amorphous In-Ga-Zn-O (In:Ga:Zn = 5:1:3), O atom (bonded to 2 Ga and 2 Zn at 1.87 to 2.27 Å), non-defective cell, melt-quench realization 2 by HSE06 on r2SCAN geometries (remark: such values missed their lab check; a learned potential made the glass) => ¹⁷O quadrupolar coupling constant C_Q 3.31 MHz
a-InGaZnO4 at a low density of 5.24 g/cm³, O atom (bonded to 1 In and 2 Ga; to 1 In, 2 Ga and 1 Zn without the defect; 3.97 Å from the defect) at an O vacancy holding one H (charge +1; as H on metal; the missing O was bonded to 2 In and 2 Zn; nearest metals In at 2.0 Å, Zn at 2.2 Å, In at 2.2 Å, Zn at 2.3 Å and Ga at 3.4 Å) by LAK on r2SCAN geometries (remark: such values missed their lab check; a learned potential made the glass; the sign means little, as η is near 1) => ¹⁷O quadrupolar coupling constant C_Q 4.35 MHz
amorphous In-Ga-Zn-O (In:Ga:Zn = 1:4:1), O atom (bonded to 2 In and 1 Ga at 1.89 to 2.16 Å), non-defective cell, melt-quench realization 2 by DFT-r2SCAN (remark: such values missed their lab check; a learned potential made the glass) => ¹⁷O quadrupolar coupling constant C_Q 5.26 MHz, quadrupolar asymmetry 0.74
amorphous In-Ga-Zn-O (In:Ga:Zn = 3:1:2), O atom (bonded to 1 In, 1 Ga and 1 Zn; 2.88 Å from the defect) at an O vacancy (charge +2; the missing O was bonded to 1 In, 1 Ga and 2 Zn; nearest metals Zn at 2.3 Å, In at 2.7 Å, Zn at 2.7 Å, Ga at 2.9 Å and Ga at 3.3 Å) by DFT-r2SCAN (remark: such values missed their lab check; a learned potential made the glass) => ¹⁷O quadrupolar coupling constant C_Q 3.55 MHz, quadrupolar asymmetry 0.81
amorphous In-Ga-Zn oxide (In:Ga:Zn = 2:1:2), O atom (bonded to 1 In, 2 Ga and 1 Zn; 3.74 Å from the defect) at an O vacancy (charge +2; the missing O was bonded to 2 In, 1 Ga and 1 Zn; nearest metals Ga at 2.1 Å, Zn at 2.4 Å, In at 2.4 Å, In at 2.6 Å and Ga at 3.2 Å) by LAK on r2SCAN geometries (remark: such values missed their lab check; a learned potential made the glass) => ¹⁷O quadrupolar coupling constant C_Q -2.37 MHz
a-InZnO (In:Zn = 1:3), O atom (bonded to 1 In and 3 Zn; 3.47 Å from the defect) at an O vacancy (charge 0; the missing O was bonded to 1 In and 3 Zn; nearest metals Zn at 1.7 Å, Zn at 1.8 Å, In at 2.0 Å, Zn at 2.4 Å and In at 3.3 Å) by HSE06 on r2SCAN geometries (remark: such values missed their lab check; a learned potential made the glass) => ¹⁷O quadrupolar coupling constant C_Q -1.75 MHz
a-InGaO (In:Ga = 1:1), O atom (bonded to 1 In and 2 Ga; 2.90 Å from the defect) at interstitial H (charge +1; as a hydroxyl; nearest metals Ga at 2.4 Å, Ga at 2.5 Å, In at 2.5 Å, In at 2.6 Å and Ga at 3.1 Å) by LAK on r2SCAN geometries (remark: such values missed their lab check; a learned potential made the glass) => ¹⁷O quadrupolar coupling constant C_Q 4.79 MHz
amorphous In-Ga-Zn-O (In:Ga:Zn = 3:1:1), O atom (bonded to 2 In and 1 Zn; 2.55 Å from the defect) at interstitial H (charge -1; as H on metal; nearest metals Zn at 1.7 Å, In at 1.9 Å, Zn at 2.3 Å, In at 2.7 Å and In at 3.3 Å) by DFT-r2SCAN (remark: such values missed their lab check; a learned potential made the glass; usually not the lowest form at this charge; includes a lasting rearrangement of the glass) => ¹⁷O quadrupolar coupling constant C_Q -3.01 MHz, quadrupolar asymmetry 0.33
amorphous In-Ga-Zn oxide (In:Ga:Zn = 10:1:1), O atom (bonded to 3 In and 1 Ga; to 3 In without the defect; 2.63 Å from the defect) at interstitial H (charge -1; as H on metal; nearest metals In at 1.8 Å, In at 2.1 Å, In at 2.8 Å, In at 2.8 Å and In at 2.8 Å) by DFT-r2SCAN (remark: such values missed their lab check; a learned potential made the glass; usually not the lowest form at this charge) => ¹⁷O quadrupolar coupling constant C_Q -1.88 MHz, quadrupolar asymmetry 0.66
a-GaZnO (Ga:Zn = 1:5), O atom (bonded to 2 Ga and 2 Zn at 1.90 to 2.15 Å), non-defective cell, melt-quench realization 1 by DFT-r2SCAN (remark: such values missed their lab check; a learned potential made the glass; the sign means little, as η is near 1) => ¹⁷O quadrupolar coupling constant C_Q -2.75 MHz, quadrupolar asymmetry 0.99
amorphous Ga-Zn oxide (Ga:Zn = 1:1), O atom (bonded to 2 Ga and 1 Zn at 1.81 to 2.02 Å), defect-free, quenched sample 1 by HSE06 on r2SCAN geometries (remark: such values missed their lab check; a learned potential made the glass) => ¹⁷O quadrupolar coupling constant C_Q 5.23 MHz
amorphous In2O3, O atom (bonded to 3 In; 3.95 Å from the defect) at interstitial H (charge +1; as a hydroxyl; nearest metals In at 2.6 Å, In at 2.7 Å, In at 2.8 Å, In at 2.9 Å and In at 3.1 Å) by HSE06 on r2SCAN geometries (remark: such values missed their lab check; a learned potential made the glass) => ¹⁷O quadrupolar coupling constant C_Q 4.11 MHz
a-InZnO (In:Zn = 1:5), O atom (bonded to 2 In and 2 Zn; 2.71 Å from the defect) at interstitial H (charge -1; as a hydroxyl; nearest metals Zn at 2.3 Å, Zn at 2.4 Å, Zn at 2.4 Å, Zn at 2.5 Å and In at 2.8 Å) by LAK on r2SCAN geometries (remark: such values missed their lab check; a learned potential made the glass; it may ionize in a larger cell; metals trap two of the electrons, and in HSE06 such forms are almost never as stable as charge +1) => ¹⁷O quadrupolar coupling constant C_Q -1.73 MHz
amorphous In-Ga-Zn oxide (In:Ga:Zn = 1:2:1), O atom (bonded to 2 In, 1 Ga and 1 Zn; 2.99 Å from the defect) at an O vacancy holding two H (charge +2; as one H on metal and a hydroxyl; the missing O was bonded to 2 In, 1 Ga and 1 Zn; nearest metals Zn at 2.0 Å, Ga at 2.1 Å, In at 2.5 Å, In at 2.9 Å and Ga at 3.2 Å) by HSE06 on r2SCAN geometries (remark: such values missed their lab check; a learned potential made the glass) => ¹⁷O quadrupolar coupling constant C_Q 2.23 MHz
a-InGaO (In:Ga = 1:5), O atom (bonded to 2 Ga at 1.79 to 1.81 Å), non-defective cell, melt-quench realization 1 by HSE06 on r2SCAN geometries (remark: such values missed their lab check; a learned potential made the glass) => ¹⁷O quadrupolar coupling constant C_Q 5.48 MHz
amorphous In-Ga-Zn-O (In:Ga:Zn = 5:1:6), O atom (bonded to 2 In, 1 Ga and 1 Zn; 3.60 Å from the defect) at an O vacancy (charge +2; the missing O was bonded to 3 In; nearest metals In at 2.3 Å, In at 2.5 Å, In at 3.0 Å, In at 3.2 Å and In at 3.3 Å) by LAK on r2SCAN geometries (remark: such values missed their lab check; a learned potential made the glass; includes a lasting rearrangement of the glass) => ¹⁷O quadrupolar coupling constant C_Q 1.55 MHz
a-GaZnO (Ga:Zn = 5:1), O atom (neighbours Ga at 1.88 Å (which has 4 O), Ga at 1.91 Å (6 O), Zn at 1.94 Å (4 O); 2.53 Å from the defect) at interstitial H (charge -1; as H on metal; nearest metals Ga at 1.5 Å, Ga at 2.0 Å, Ga at 3.2 Å, Zn at 3.3 Å and Ga at 3.6 Å) by HSE06 on r2SCAN geometries (remark: such values missed their lab check; a learned potential made the glass; usually not the lowest form at this charge; includes a lasting rearrangement of the glass) => ¹⁷O quadrupolar coupling constant C_Q 6.01 MHz, quadrupolar asymmetry 0.32
amorphous In-Ga-Zn-O (In:Ga:Zn = 1:1:2), O atom (bonded to 1 In and 2 Ga at 1.81 to 2.38 Å), non-defective cell, melt-quench realization 2 by DFT-r2SCAN (remark: such values missed their lab check; a learned potential made the glass) => ¹⁷O quadrupolar coupling constant C_Q 4.55 MHz, quadrupolar asymmetry 0.78
amorphous In-Ga-Zn-O (In:Ga:Zn = 2:1:3), O atom (bonded to 2 In and 1 Zn; 3.03 Å from the defect) at an O vacancy holding two H (charge +2; as one H on metal and a hydroxyl; the missing O was bonded to 1 In and 2 Zn; nearest metals Zn at 1.9 Å, In at 2.2 Å, Zn at 2.4 Å, In at 3.1 Å and Zn at 3.6 Å) by DFT-r2SCAN (remark: such values missed their lab check; a learned potential made the glass) => ¹⁷O quadrupolar coupling constant C_Q 5.84 MHz, quadrupolar asymmetry 0.20
amorphous In-Zn oxide (In:Zn = 5:1), O atom (bonded to 3 In and 1 Zn at 2.10 to 2.46 Å), defect-free, quenched sample 2 by r2SCAN with semicore states (remark: such values missed their lab check; a learned potential made the glass) => ¹⁷O quadrupolar coupling constant C_Q 2.41 MHz
amorphous In-Ga-Zn oxide (In:Ga:Zn = 1:3:2), O atom (bonded to 1 In, 1 Ga and 1 Zn at 1.81 to 2.09 Å), defect-free, quenched sample 7 by HSE06 on r2SCAN geometries (remark: such values missed their lab check; a learned potential made the glass) => ¹⁷O quadrupolar coupling constant C_Q 5.33 MHz